Computed values

| formula | symmetry | functional | result |
|---|---|---|---|
| monoclinic ordered SrPdMnSi₁.₅Ge₀.₅ | C2, #5 | GGA-PBEsol | average volume per atom 18 Å³/atom |
| trigonal Nb₃VCN₃ | P3m1, #156 | SevenNet-l3i5 (machine-learned potential) | incompressibility 327 GPa |